DFT results

r²SCAN run on vanadia (space group Fdd2), substitutional N on the O site (site 1 of 3), dopant: N, 3.33% finished: net spin moment of the cell = 1 μB, largest spin moment on one atom = 0.636 μB
r²SCAN+D3(BJ)-ATM run on ZrTiGe2O8 (space group P2), substitutional Al on the Ge site (site 1 of 2), substituted fraction x = 1/4 finished: net spin moment of the cell = 1 μB, largest spin moment on one atom = 0.117 μB
r²SCAN+rVV10 run on spinel GeCu2O4 (space group I4_1/amd), substitutional Co on the Cu site, substituted fraction x = 1/8 (remark: not the ground state) finished: net spin moment of the cell = 10 μB, largest spin moment on one atom = 2.615 μB
PBEsol+D3 run on GaAl3As4 (space group Cm), substitutional Ge on the Ga site (site 1 of 2), substituted fraction x = 1/4 (remark: doubtful: the moment doesn't fit the electron count, so bands are partly filled on this k-mesh) finished: net spin moment of the cell = 0.718 μB, largest spin moment on one atom = 0.069 μB
r²SCAN run on Li2NbO3 (space group C2/m), substitutional Zn on the Li site (site 3 of 3), substituted fraction x = 1/12 finished: net spin moment of the cell = 1 μB, largest spin moment on one atom = 0.248 μB
r²SCAN+D3(BJ) run on TeOSe (space group P2_1/m), substitutional P on the Se site, substituted fraction x = 1/8 finished: net spin moment of the cell = 1 μB, largest spin moment on one atom = 0.506 μB
HSE06 run on Ca9Sn3O2 (space group P-3m1), neutral missing Sn atom (site 2 of 2), supercell of 28 atoms finished: net spin moment of the cell = 2 μB, largest spin moment on one atom = 0.061 μB
PBEsol run on monoclinic Cu2SiS3, substitutional Cr on the Cu site (site 1 of 2), dopant: Cr, 25% finished: net spin moment of the cell = 5 μB, largest spin moment on one atom = 3.613 μB
r²SCAN+D3(BJ) run on In3Ga3P4As2 (space group Pmm2), neutral missing In atom (next to 4 P), supercell of 24 atoms (remark: doubtful: the moment doesn't fit the electron count, so bands are partly filled on this k-mesh) finished: net spin moment of the cell = 2.25 μB, largest spin moment on one atom = 0.324 μB
GAM run on ilmenite NiTiO3 (space group R-3), Hf substituting for Ti, 1 in 8 (remark: not the ground state) finished: net spin moment of the cell = 16 μB, largest spin moment on one atom = 1.514 μB
r²SCAN run on Ga5Al3N8 (space group R3m), substitutional Eu on the Al site (site 2 of 3), dopant: Eu, 16.7% finished: net spin moment of the cell = 6.006 μB, largest spin moment on one atom = 6.184 μB
PBEsol run on Ba6ZrS8 (space group Fm-3m), As substituting for S (5-fold site), 1 in 16 finished: net spin moment of the cell = 1 μB, largest spin moment on one atom = 0.449 μB
r²SCAN+D3(BJ)-ATM run on SrMgS2O8 (space group R-3), N substituting for O (3-fold site), 1 in 24 finished: net spin moment of the cell = 1 μB, largest spin moment on one atom = 0.543 μB
MS0 run on Lu2Si2O7 (space group C2/m), Cd substituting for Lu, 1 in 6 finished: net spin moment of the cell = 1 μB, largest spin moment on one atom = 0.191 μB
r²SCAN run on Ca3SnF2 (space group Cmcm), neutral Sn vacancy, 24-atom cell finished: net spin moment of the cell = 2 μB, largest spin moment on one atom = 0.042 μB
r²SCAN-L run on paratellurite (tellurium(IV) oxide), substitutional P on the O site, dopant: P, 3.12% finished: net spin moment of the cell = 1 μB, largest spin moment on one atom = 0.340 μB